Computed values

cubic ZrAuIn (F-43m, cubic) was studied in DFT (PBEsol), where its median optical transition energy equals 2.175 eV.

Within HSE06 hybrid DFT, monoclinic MgSnGeO3 (Cm, monoclinic) is found to have a median optical transition energy of 6.186 eV.

rhombohedral BaAlGaB2O7 (R3, rhombohedral) was studied in mTASK, where its median optical transition energy equals 15.66 eV.

Within r2SCAN meta-GGA, Mg2NH (Fd-3m) is found to have a median optical transition energy of 6.119 eV.

Within AK13, Cd5BeS3Te3 (Cm) is found to have a median optical transition energy of 5.802 eV.

Within DSH, triclinic In4Sn3O12 (P1, triclinic) is found to have a median optical transition energy of 11.03 eV.

Within HSEsol, triclinic SiSbTe2S (P1, triclinic) is found to have a median optical transition energy of 3.030 eV.

cubic Ba4Sr4Cu3AgSb4 (P-43m, cubic) was studied in DFT (PBEsol), where its median optical transition energy equals 0.727 eV and its ΔE_mix vs. F-43m BaSrAgSb and F-43m BaSrCuSb equals 0.483 meV atom⁻¹.

Within HSE06 hybrid DFT, Cu2ZnGeSe4 (Fmm2) is found to have a median optical transition energy of 4.811 eV.

orthorhombic Li2SiS3 (Imm2, orthorhombic) was studied in HSE06 hybrid DFT, where its median optical transition energy equals 8.011 eV.

wurtzite beryllium selenide was studied in TASK, where its median optical transition energy equals 8.190 eV.

Within HSEsol, corundum-type In2O3 (R-3c) is found to have a median optical transition energy of 9.301 eV.

Within RS-DDH, monoclinic TeSe3O8 (Pm, monoclinic) is found to have a median optical transition energy of 8.928 eV.

Within r2SCAN meta-GGA, rhombohedral PZO (R-3c, rhombohedral) is found to have a median optical transition energy of 6.591 eV.

tetragonal RbTl2TaSe4 (I-42m, tetragonal) was studied in HLE16, where its median optical transition energy equals 5.074 eV.

HfTi2SiO8 (Cmmm) was studied in r2SCAN meta-GGA, where its median optical transition energy equals 7.098 eV.

SrAg2GeS4 (I222) was studied in DFT (PBEsol), where its median optical transition energy equals 4.957 eV.

BiSb7O14 (P1) was studied in DFT (PBEsol), where its median optical transition energy equals 5.998 eV.

trigonal Ba3As2S8 (P-3m1, trigonal) was studied in DFT-LDA, where its median optical transition energy equals 5.564 eV.

Within mBJ, the point defect Ga_Al⁰ (site 2 of 3) in tetragonal GaAl5As6 (P-4m2, tetragonal) (cell size N_atoms = 48) is found to have a median optical transition energy of 4.933 eV.

orthorhombic SnSSe (Pmc21, orthorhombic) was studied in HSE06+D3(BJ), where its median optical transition energy equals 5.711 eV.

Ag2B2TeSe3 (P1) was studied in HSE06 hybrid DFT, where its median optical transition energy equals 5.337 eV.

Within HSE06+BSE, triclinic Si4AsN3O2 (P1, triclinic) is found to have a median optical transition energy of 7.556 eV.

Within B3LYP, monoclinic ordered SrTe1.5Se1.5 (Cm, monoclinic) is found to have a median optical transition energy of 4.174 eV.

Within r2SCAN meta-GGA, orthorhombic scandium niobate (Pnc2, orthorhombic) is found to have a median optical transition energy of 7.359 eV.

Within DFT (PBEsol), tetragonal CuGa2AsS2 (I-4m2, tetragonal) is found to have a median optical transition energy of 3.829 eV.

Within HSE06+BSE, monoclinic Cd2TaNbO7 (Cm, monoclinic) is found to have a median optical transition energy of 7.853 eV.

Within TM, FeOsIn6 (Pmn21) is found to have a median optical transition energy of 2.310 eV.

ZnSbI (P21/m) was studied in mTASK, where its median optical transition energy equals 5.182 eV.

triclinic In4Hf3O12 (P1, triclinic) was studied in r2SCAN meta-GGA, where its median optical transition energy equals 9.050 eV.

monoclinic BaSrGeAs2 (P21, monoclinic) was studied in DFT (PBEsol), where its median optical transition energy equals 2.652 eV and its ΔE_mix vs. P21/c Ba2GeAs2 and P21/c Sr2GeAs2 equals 7.196 meV atom⁻¹.

rhombohedral magnesium zirconate (R3c, rhombohedral) was studied in DFT (PBEsol), where its median optical transition energy equals 8.478 eV.